Q: What does HSE06+D3 give for Ca₄SO₃Cl₄ [C2] (remark: doubtful: the cell and its end members may not have kept one structure)?
A: The energy relative to the composition-weighted average of CaOCl and CaSCl in their C2/m forms is 3.383 meV/atom.